{"compound": "MgV6O14(OH)2·2H2O", "space_group": "P1", "method": "r2SCAN+U", "field gradient Vzz (Mg) [×10²¹ V/m²]": -1.50, "field gradient's asymmetry (Mg)": 0.82, "quadrupole coupling size (Mg) [MHz]": 7.22, "highest NQR line (Mg) [MHz]": 1.97}
{"compound": "ZnAs4", "space_group": "P2_1/c", "method": "r2SCAN meta-GGA", "field gradient Vzz (Zn) [×10²¹ V/m²]": 5.91, "field gradient's asymmetry (Zn)": 0.10, "quadrupole coupling size (Zn) [MHz]": 17.4, "highest NQR line (Zn) [MHz]": 5.22}
{"compound": "MnRh5Ga4", "space_group": "P4/mmm", "method": "r2SCAN meta-GGA", "field gradient Vzz (Mn) [×10²¹ V/m²]": 1.56, "field gradient's asymmetry (Mn)": 0.00, "quadrupole coupling size (Mn) [MHz]": 12.5, "highest NQR line (Mn) [MHz]": 3.75}
{"compound": "Hf2MoSb", "space_group": "P4/mmm", "method": "r2SCAN meta-GGA", "field gradient Vzz (Hf) [×10²¹ V/m²]": -9.70, "field gradient's asymmetry (Hf)": 0.00, "quadrupole coupling size (Hf) [MHz]": 790, "highest NQR line (Hf) [MHz]": 169, "field gradient Vzz (Mo) [×10²¹ V/m²]": 12.3, "field gradient's asymmetry (Mo)": 0.00}
{"compound": "CeAl2", "space_group": "Fd-3m", "method": "r2SCAN meta-GGA", "field gradient Vzz (Al) [×10²¹ V/m²]": 1.42, "field gradient's asymmetry (Al)": 0.09, "quadrupole coupling size (Al) [MHz]": 5.03, "highest NQR line (Al) [MHz]": 1.51}
{"compound": "ZnMnIn4Se8", "space_group": "P-4", "method": "r2SCAN+rVV10", "field gradient Vzz (Zn) [×10²¹ V/m²]": -0.177, "field gradient's asymmetry (Zn)": 0.01, "quadrupole coupling size (Zn) [MHz]": 0.521, "highest NQR line (Zn) [MHz]": 0.156, "field gradient Vzz (Mn) [×10²¹ V/m²]": -0.54, "field gradient's asymmetry (Mn)": 0.01}
{"compound": "Sr3SeF3", "space_group": "R-3", "method": "r2SCAN meta-GGA", "field gradient Vzz (F) [×10²¹ V/m²]": -0.98, "field gradient's asymmetry (F)": 0.26}
{"compound": "La2ScZrO", "space_group": "P4/mmm", "method": "r2SCAN meta-GGA", "field gradient Vzz (O) [×10²¹ V/m²]": -2.13, "field gradient's asymmetry (O)": 0.00, "quadrupole coupling size (O) [MHz]": 1.32, "highest NQR line (O) [MHz]": 0.395}